Simulation summary

Compound; Symmetry; Case; Theory; Result
Sc2AlSi2; P4/mbm; (100) surface; r2SCAN; surface energy 1.40 J/m^2
ZnMo2Re2S8; Imm2; -; r2SCAN+rVV10; "crystal density 6.57 g/cm³; decomposition energy (negative if stable) -6 meV/atom; cohesive energy per atom 5.03 eV atom⁻¹"
Ag2SiS3; Cmc21; -; DD-RSH-CAM with spin-orbit coupling; calculated lowest direct band-to-band transition energy minus band gap in DD-RSH-CAM 0.45 eV
(111) Y4Pd12P surface; Im-3m; -; r2SCAN; ΔE_ads of undissociated CH4 at the r²SCAN level -0.26 eV